Simulation summary

With GW (G₀W₀@r2SCAN), we obtain for AuCuBi2O2S2 in P-4m2 (on the lattice of AgCuBi2O2S2) a calculated minimum direct band gap of 0.987 eV and a median energy of optical transitions of 4.577 eV.

With DD-r2SCANH, we obtain for TiHfBiKO₆ in No. 216 a calculated minimum direct band gap of 2.683 eV.

With hybrid DFT (HSE06), we obtain for Al₂Ga₂PAs₃ in No. 156 a calculated minimum direct band gap of 1.970 eV.

With r2SCAN+D3(BJ), we obtain for RuO4 in C2/c (-2% biaxial strain in the (001) plane) a calculated minimum direct band gap of 2.636 eV.